Relaxed structures from a DFT study of CH3N(CH)CH adsorbed on Pt(111)

They can include metastable forms and reference structures, such as a clean host or a free molecule. Learned potentials proposed many of the starting structures, and made any amorphous part.

A slab (C3H5NPt76), relaxed in rev-vdW-DF2 with the first 38 atoms held:
85
Lattice="12.1874 0 0 -6.0937 10.5546 0 0 0 25" pbc="T T F"
Pt 0 0 6
Pt 4.811 0.555 6
Pt 9.622 1.111 6
Pt 2.245 1.667 6
Pt 7.056 2.222 6
Pt -0.321 2.777 6
Pt 4.49 3.333 6
Pt 9.301 3.889 6
Pt 1.924 4.444 6
Pt 6.735 5 6
Pt -0.641 5.555 6
Pt 4.169 6.111 6
Pt -3.207 6.666 6
Pt 1.604 7.222 6
Pt 6.414 7.777 6
Pt -0.962 8.333 6
Pt 3.849 8.888 6
Pt -3.528 9.444 6
Pt 1.283 9.999 6
Pt 3.207 0.37 8.283
Pt 8.018 0.926 8.283
Pt 0.641 1.481 8.283
Pt 5.452 2.037 8.283
Pt 10.263 2.592 8.283
Pt 2.886 3.148 8.283
Pt 7.697 3.703 8.283
Pt 0.321 4.259 8.283
Pt 5.132 4.814 8.283
Pt -2.245 5.37 8.283
Pt 2.566 5.925 8.283
Pt 7.377 6.481 8.283
Pt 0 7.036 8.283
Pt 4.811 7.592 8.283
Pt -2.566 8.147 8.283
Pt 2.245 8.703 8.283
Pt -5.132 9.258 8.283
Pt -0.321 9.814 8.283
Pt 4.49 10.369 8.283
Pt 6.393 0.753 10.54
Pt 8.659 2.41 10.543
Pt 6.082 3.521 10.53
Pt 8.364 5.172 10.539
Pt 5.785 6.289 10.528
Pt -1.583 6.836 10.532
Pt 3.208 7.411 10.541
Pt -4.152 7.959 10.536
Pt 0.638 8.524 10.528
Pt 5.455 9.065 10.515
Pt -1.925 9.633 10.542
Pt 2.884 10.195 10.539
Pt 1.613 0.194 10.551
Pt 11.231 1.306 10.551
Pt 3.809 1.856 10.596
Pt 1.286 2.963 10.589
Pt -1.25 4.041 10.598
Pt 3.509 4.631 10.576
Pt 0.979 5.726 10.577
Pt 9.619 1.125 12.838
Pt 7.073 2.241 12.833
Pt 4.542 3.351 12.839
Pt 6.767 5.012 12.828
Pt -0.652 5.599 12.844
Pt 4.23 6.16 12.823
Pt -3.19 6.675 12.835
Pt 1.6 7.307 12.827
Pt 6.446 7.779 12.825
Pt -0.961 8.363 12.834
Pt 3.849 8.91 12.831
Pt -3.518 9.442 12.839
Pt 1.277 10.037 12.828
Pt 6.074 10.497 12.776
Pt 4.803 0.579 12.85
Pt 9.329 3.897 12.852
Pt 1.982 4.574 12.948
Pt 2.245 1.676 12.989
Pt -0.302 2.777 12.99
C 0.959 2.191 14.509
C 1.892 4.361 14.854
H 0.598 1.356 15.123
N 1.412 3.246 15.376
H 2.219 5.124 15.569
C 1.315 3.023 16.822
H 1.912 2.142 17.095
H 0.264 2.851 17.093
H 1.693 3.904 17.351

A slab (C3H5NPt76), relaxed in rev-vdW-DF2 with the first 38 atoms held:
85
Lattice="12.1874 0 0 -6.0937 10.5546 0 0 0 25" pbc="T T F"
Pt 0 0 6
Pt 4.811 0.555 6
Pt 9.622 1.111 6
Pt 2.245 1.667 6
Pt 7.056 2.222 6
Pt -0.321 2.777 6
Pt 4.49 3.333 6
Pt 9.301 3.889 6
Pt 1.924 4.444 6
Pt 6.735 5 6
Pt -0.641 5.555 6
Pt 4.169 6.111 6
Pt -3.207 6.666 6
Pt 1.604 7.222 6
Pt 6.414 7.777 6
Pt -0.962 8.333 6
Pt 3.849 8.888 6
Pt -3.528 9.444 6
Pt 1.283 9.999 6
Pt 3.207 0.37 8.283
Pt 8.018 0.926 8.283
Pt 0.641 1.481 8.283
Pt 5.452 2.037 8.283
Pt 10.263 2.592 8.283
Pt 2.886 3.148 8.283
Pt 7.697 3.703 8.283
Pt 0.321 4.259 8.283
Pt 5.132 4.814 8.283
Pt -2.245 5.37 8.283
Pt 2.566 5.925 8.283
Pt 7.377 6.481 8.283
Pt 0 7.036 8.283
Pt 4.811 7.592 8.283
Pt -2.566 8.147 8.283
Pt 2.245 8.703 8.283
Pt -5.132 9.258 8.283
Pt -0.321 9.814 8.283
Pt 4.49 10.369 8.283
Pt 1.589 0.188 10.541
Pt 11.204 1.302 10.532
Pt 1.301 2.957 10.541
Pt -1.262 4.075 10.527
Pt 8.345 5.187 10.533
Pt 1 5.733 10.544
Pt 5.757 6.309 10.526
Pt -1.589 6.843 10.517
Pt 3.205 7.408 10.544
Pt -4.185 7.963 10.532
Pt 5.412 9.09 10.542
Pt -1.937 9.618 10.523
Pt 6.405 0.751 10.592
Pt 3.86 1.839 10.591
Pt 8.642 2.418 10.561
Pt 6.078 3.522 10.551
Pt 3.561 4.591 10.598
Pt 0.656 8.539 10.57
Pt 2.829 10.199 10.605
Pt 12.156 0.022 12.833
Pt 9.646 1.163 12.849
Pt 2.228 1.666 12.85
Pt -0.282 2.799 12.832
Pt 9.392 3.954 12.829
Pt 6.748 5.119 12.79
Pt -0.592 5.569 12.821
Pt 4.165 6.137 12.842
Pt -3.198 6.694 12.825
Pt 1.619 7.237 12.839
Pt 6.378 7.819 12.825
Pt -0.967 8.276 12.786
Pt -3.599 9.428 12.833
Pt 4.699 0.45 12.864
Pt 7.173 2.414 12.87
Pt 1.988 4.426 12.857
Pt 3.791 8.939 12.854
Pt 4.567 3.264 13.072
Pt 1.224 10.151 13.072
C 5.878 0.187 14.507
C 6.021 2.595 14.52
N 5.926 1.392 15.21
H 6.174 3.435 15.208
H -0.413 9.902 15.185
C 5.715 1.383 16.659
H 4.64 1.31 16.886
H 6.241 0.526 17.099
H 6.114 2.309 17.088

A slab (C3H5NPt76), relaxed in rev-vdW-DF2 with the first 38 atoms held:
85
Lattice="12.1874 0 0 -6.0937 10.5546 0 0 0 25" pbc="T T F"
Pt 0 0 6
Pt 4.811 0.555 6
Pt 9.622 1.111 6
Pt 2.245 1.667 6
Pt 7.056 2.222 6
Pt -0.321 2.777 6
Pt 4.49 3.333 6
Pt 9.301 3.889 6
Pt 1.924 4.444 6
Pt 6.735 5 6
Pt -0.641 5.555 6
Pt 4.169 6.111 6
Pt -3.207 6.666 6
Pt 1.604 7.222 6
Pt 6.414 7.777 6
Pt -0.962 8.333 6
Pt 3.849 8.888 6
Pt -3.528 9.444 6
Pt 1.283 9.999 6
Pt 3.207 0.37 8.283
Pt 8.018 0.926 8.283
Pt 0.641 1.481 8.283
Pt 5.452 2.037 8.283
Pt 10.263 2.592 8.283
Pt 2.886 3.148 8.283
Pt 7.697 3.703 8.283
Pt 0.321 4.259 8.283
Pt 5.132 4.814 8.283
Pt -2.245 5.37 8.283
Pt 2.566 5.925 8.283
Pt 7.377 6.481 8.283
Pt 0 7.036 8.283
Pt 4.811 7.592 8.283
Pt -2.566 8.147 8.283
Pt 2.245 8.703 8.283
Pt -5.132 9.258 8.283
Pt -0.321 9.814 8.283
Pt 4.49 10.369 8.283
Pt 1.606 0.184 10.534
Pt 11.216 1.297 10.531
Pt 3.853 1.838 10.524
Pt 8.654 2.409 10.543
Pt 1.278 2.961 10.534
Pt 6.091 3.508 10.534
Pt -1.289 4.085 10.536
Pt 3.525 4.624 10.539
Pt 8.34 5.19 10.534
Pt 0.961 5.741 10.535
Pt 5.771 6.295 10.537
Pt 3.211 7.406 10.532
Pt -4.17 7.965 10.542
Pt 5.447 9.078 10.532
Pt 6.43 0.715 10.596
Pt -1.587 6.879 10.587
Pt 0.647 8.523 10.586
Pt -1.907 9.606 10.595
Pt 2.865 10.179 10.58
Pt 12.17 0.021 12.833
Pt 4.753 0.63 12.836
Pt 9.64 1.148 12.832
Pt 2.227 1.691 12.833
Pt 7.047 2.273 12.841
Pt -0.323 2.786 12.832
Pt 4.482 3.357 12.836
Pt 9.293 3.904 12.838
Pt 1.917 4.44 12.838
Pt 6.718 5.019 12.831
Pt -0.646 5.538 12.835
Pt 4.174 6.111 12.836
Pt -3.247 6.657 12.83
Pt 1.637 7.177 12.81
Pt 6.408 7.79 12.835
Pt 3.873 8.887 12.829
Pt -3.581 9.475 12.839
Pt -1.016 8.342 12.973
Pt 1.268 10.047 12.966
C 1.237 9.701 14.835
C -0.803 8.452 14.858
H -1.54 8.013 15.541
N 0.247 9.034 15.502
H 2.03 10.065 15.498
C 0.367 8.887 16.968
H 1.047 8.055 17.198
H -0.622 8.682 17.389
H 0.757 9.818 17.394

A slab (C3H5NPt76), relaxed in rev-vdW-DF2 with the first 38 atoms held:
85
Lattice="12.1874 0 0 -6.0937 10.5546 0 0 0 25" pbc="T T F"
Pt 0 0 6
Pt 4.811 0.555 6
Pt 9.622 1.111 6
Pt 2.245 1.667 6
Pt 7.056 2.222 6
Pt -0.321 2.777 6
Pt 4.49 3.333 6
Pt 9.301 3.889 6
Pt 1.924 4.444 6
Pt 6.735 5 6
Pt -0.641 5.555 6
Pt 4.169 6.111 6
Pt -3.207 6.666 6
Pt 1.604 7.222 6
Pt 6.414 7.777 6
Pt -0.962 8.333 6
Pt 3.849 8.888 6
Pt -3.528 9.444 6
Pt 1.283 9.999 6
Pt 3.207 0.37 8.283
Pt 8.018 0.926 8.283
Pt 0.641 1.481 8.283
Pt 5.452 2.037 8.283
Pt 10.263 2.592 8.283
Pt 2.886 3.148 8.283
Pt 7.697 3.703 8.283
Pt 0.321 4.259 8.283
Pt 5.132 4.814 8.283
Pt -2.245 5.37 8.283
Pt 2.566 5.925 8.283
Pt 7.377 6.481 8.283
Pt 0 7.036 8.283
Pt 4.811 7.592 8.283
Pt -2.566 8.147 8.283
Pt 2.245 8.703 8.283
Pt -5.132 9.258 8.283
Pt -0.321 9.814 8.283
Pt 4.49 10.369 8.283
Pt 1.639 0.211 10.545
Pt 11.248 1.304 10.527
Pt 8.675 2.418 10.549
Pt 1.29 2.965 10.544
Pt 0.946 5.713 10.542
Pt 5.774 6.314 10.521
Pt -1.613 6.839 10.541
Pt 3.197 7.401 10.515
Pt -4.157 7.975 10.54
Pt 0.635 8.5 10.527
Pt 5.462 9.088 10.531
Pt -1.905 9.646 10.535
Pt 2.887 10.179 10.533
Pt 6.436 0.754 10.561
Pt 3.892 1.896 10.604
Pt 6.113 3.523 10.593
Pt -1.326 4.063 10.598
Pt 3.546 4.609 10.573
Pt 8.329 5.18 10.594
Pt 0.052 0.032 12.829
Pt 4.845 0.526 12.848
Pt 9.716 1.058 12.79
Pt -0.293 2.784 12.844
Pt 1.934 4.443 12.838
Pt 4.129 6.167 12.788
Pt -3.197 6.703 12.847
Pt 1.595 7.187 12.825
Pt 6.433 7.869 12.834
Pt -0.956 8.306 12.833
Pt 3.869 8.886 12.828
Pt -3.495 9.479 12.836
Pt 1.299 9.903 12.829
Pt 2.32 1.708 12.852
Pt 7.162 2.04 12.872
Pt 6.703 5.173 12.863
Pt -0.687 5.53 12.851
Pt 4.655 3.329 13.069
Pt 9.204 3.872 13.068
C 7.893 2.952 14.518
C 5.882 4.283 14.502
H 8.546 2.401 15.206
N 6.902 3.64 15.206
H 5.254 4.873 15.181
C 7.008 3.846 16.652
H 7.452 4.832 16.864
H 7.642 3.064 17.083
H 6.009 3.791 17.103
